Simulation summary

ZnCoFe4O8 (F-43m) (element: Fe) was studied in PET-OMat, harmonic, on a structure that the potential relaxed and DFT didn't, where its root-mean-square displacement of Fe along one axis at 298 K by a learned potential equals 0.069 Å.

Within r2SCAN+U, MnV(BO3)2 (P-1) is found to have a density of 3.97 g/cm³.

Cd3AsI3 (Cm, no. 8) (start: r²SCAN) was studied in GW (G₀W₀@r2SCAN), where its theoretical band gap equals 2.01 eV.

CaLa3Co3C3 (Pmmm) was studied in r2SCAN, where its density equals 5.48 g/cm³, its cohesive energy equals 5.21 eV/atom and its states at Fermi level equals 0.57 per eV per atom.

LiNiAl2 (Cmcm, no. 63) was studied in r2SCAN, where its magnetic moment equals 0.00 μB/atom.

Within r2SCAN, Na3La2(BO3)3 (Amm2, no. 38) is found to have a density of 4.09 g/cm³, an energy above competing phases of -2 meV/atom and a cohesive energy of 6.11 eV/atom.

Within PBE, PrCo3B2 (P6/mmm, no. 191) is found to have a formation energy of -0.34 eV/atom.

Within r2SCAN, Li4SnO4 (Cmcm, no. 63) is found to have a formation energy of -2.01 eV/atom.

Within r2SCAN, ZrIr2Be (Fm-3m, no. 225) is found to have a volume of 14.7 Å³/atom.

Within r2SCAN0, KMgBe3F9 (P-6c2, no. 188) is found to have a theoretical band gap of 10.97 eV.

hexagonal cadmium sulfide was studied in r2SCAN, where its magnetic moment equals 0.00 μB/atom.

Within r2SCAN, Co3MnN4 (I-42m, no. 121) is found to have a formation energy of -0.05 eV/atom.